{"formula": "InNaGe", "sg": "F4̄3m", "case": "neutral vacancy on the germanium sublattice, 24-atom cell, μ_i = μ_i(pure element)", "xc": "r2SCAN", "defect formation energy [eV]": 0.8}
{"formula": "A-site-ordered perovskite V₄Pd₃CaO₁₂", "case": "gallium atom occupying a vanadium lattice site, 1 out of 8", "xc": "r2SCAN", "unit cell dimension a [angstrom]": 7.394, "average distance from the impurity site to the 6 nearest atoms [angstrom]": 1.993, "relative change in mean atomic volume [%]": 0.161}
{"formula": "CdPdLa", "sg": "P31m", "case": "neutral cadmium on the lanthanum site, 27-atom host supercell", "xc": "HSE06", "electronic DOS in a window of about ±0.4 eV centered on the Fermi energy [states/eV per atom]": 0.569}
{"formula": "PtSbAs (001)", "sg": "P2₁/c", "case": "9.4-Å-thick slab", "xc": "r2SCAN", "electronic DOS in a window of about ±0.2 eV centered on the Fermi energy [states/eV per atom]": 0.339}
{"formula": "InB2P2As", "sg": "P3m1", "case": "(11-20) surface, 5.2 Å film", "xc": "r2SCAN", "electron affinity (EA) [eV]": 4.4}
{"formula": "WK₂O₃S", "sg": "P1̄", "case": "antimony atom occupying a sulfur lattice site, 1 out of 4", "xc": "MVS", "calculated largest spacing between adjacent energy levels near the Fermi level [eV]": 1.648, "calculated energy gap between occupied and unoccupied states [eV]": 1.058}
{"formula": "WCr4", "sg": "I4/m", "xc": "r²SCAN-L", "remark": "doubtful: it includes the strain energy of another functional's geometry", "E_f [eV per atom]": 0.1}
{"formula": "Cs₂SiH₆ (112̄0)", "sg": "P3̄m1", "case": "11.5-Å-thick slab", "xc": "SCAN", "VBM depth below vacuum [eV]": 3.9}
{"formula": "ZnCd₄S₃Se₂ (010)", "sg": "Cm", "case": "4.1-Å-thick slab", "xc": "PBEsol", "VBM depth below vacuum [eV]": 5.9}
{"formula": "AlPtCoTi", "sg": "R3m", "case": "palladium atom occupying a platinum lattice site, 1 out of 8", "xc": "HSE12s", "calculated largest spacing between adjacent energy levels near the Fermi level [eV]": 0.297, "calculated energy gap between occupied and unoccupied states [eV]": 0.297, "net spin magnetization integrated over the cell [μ_B]": 0.000, "max. atomic spin moment m_s [μ_B]": 1.955}
{"formula": "Pd₂Ti", "sg": "I4/mmm", "xc": "r²SCAN+D3(BJ)", "electronic DOS in a window of about ±0.4 eV centered on the Fermi energy [states/eV per atom]": 0.594}
{"formula": "W₄Nb (110)", "sg": "C2/m", "case": "4.2-Å-thick slab", "xc": "SCAN+rVV10", "work function φ [eV]": 4.6}
{"formula": "SrPd2GeP", "sg": "I4mm", "case": "Pt substituting for Pd, 1 in 10", "xc": "r²SCAN+SOC", "electronic DOS in a window of about ±0.4 eV centered on the Fermi energy [states/eV per atom]": 0.454}
{"formula": "MoRh2Al", "sg": "P4/mmm", "case": "(110) surface, 9.9 Å film", "xc": "r2SCAN", "mean nearest-neighbour distance [angstrom]": 2.545, "slab thickness d between the centres of the outermost atoms [angstrom]": 8.404, "min. internuclear distance [angstrom]": 2.470}
{"formula": "Al₃Cu₂", "sg": "P3̄m1", "case": "zirconium atom occupying a copper lattice site, 1 out of 18", "xc": "r2SCAN", "electronic DOS in a window of about ±0.4 eV centered on the Fermi energy [states/eV per atom]": 0.289}
{"formula": "alpha-GaLiO₂", "xc": "PBEsol", "maximum zone-centre vibrational frequency of the computational cell [cm^-1]": 564.8}
{"formula": "CaSr₃Ba₃ (0001)", "sg": "P6₃/m", "case": "3.4-Å-thick slab", "xc": "HSE06", "calculated electronic band gap [eV]": 0.0}
{"formula": "CuLaBaS₃", "sg": "Cmcm", "xc": "LDA", "remark": "doubtful: it includes the strain energy of another functional's geometry", "E_f [eV per atom]": -1.8}
{"formula": "Ga₂AgAu₄La", "sg": "R3̄m", "case": "neutral lanthanum self-interstitial, 32-atom host supercell", "xc": "r2SCAN", "electronic DOS in a window of about ±0.4 eV centered on the Fermi energy [states/eV per atom]": 0.386}
{"formula": "Pt₅B₂", "sg": "P1̄", "case": "neutral boron self-interstitial, 28-atom simulation cell, B-rich chemical potentials", "xc": "HSE06", "remark": "doubtful: it includes the strain energy of another functional's geometry", "defect formation energy [eV]": 0.0}
{"formula": "FeCo2Pt3Ni2", "sg": "P4mm", "case": "Au substituting for Co (next to 4 Co and 8 Pt), 25% Au", "xc": "optPBE-vdW", "electronic DOS in a window of about ±0.4 eV centered on the Fermi energy [states/eV per atom]": 1.259, "degree of spin polarisation around E_F [%]": -47.45, "net spin magnetization integrated over the cell [μ_B]": 15.47, "max. atomic spin moment m_s [μ_B]": 2.754}
{"formula": "Al₆FeSi₂", "sg": "P6̄2m", "xc": "HSE06", "electronic DOS in a window of about ±0.2 eV centered on the Fermi energy [states/eV per atom]": 0.236}
{"formula": "SnTiF6", "sg": "C2/c", "case": "neutral H interstitial, 48-atom cell", "xc": "PBEsol", "net spin magnetization integrated over the cell [μ_B]": 1, "max. atomic spin moment m_s [μ_B]": 0.209}
{"formula": "Al₂SiTe", "sg": "I4̄2d", "xc": "PBEsol", "lowest Γ-point phonon frequency excluding acoustic modes (imaginary reported as negative) [cm^-1]": 69.34}